{"formula": "gaseous Si(NMe2)(OMe)2", "case": "name: (dimethylamido)dimethoxosilicon", "xc": "binary-encounter-Bethe (BEB) theory on G0W0 levels//ωB97X-D3(BJ)", "remark": "not checked against measurements", "electron collisional ionisation rate coefficient in a Maxwellian plasma with kT_e = 2 eV [m³/s]": 6.8e-16, "electron collisional ionisation rate coefficient in a Maxwellian plasma with kT_e = 3 eV [m³/s]": 4.6e-15, "electron collisional ionisation rate coefficient in a Maxwellian plasma with kT_e = 5 eV [m³/s]": 2.8e-14, "electron collisional ionisation rate coefficient in a Maxwellian plasma with kT_e = 10 eV [m³/s]": 1.4e-13}
{"formula": "amorphous Al2O3 with 7.2 OH per nm²", "case": "C atom (in a molecule with no bond to the surface; bonded to 3 H and Si; one of 3 alike) of intact adsorbed SiMe3(NEt2), coverage 0.90 per nm²", "xc": "HSE06 ΔSCF on r2SCAN+rVV10 geometries", "remark": "its lab check passed, but had no case like this; one small patch, and a learned potential made the glass; the surface is metastable, as it has a lower form", "C 1s binding energy (referenced to the vacuum level of the adsorbate-free surface, calibrated to one measured line) [eV]": 289.25}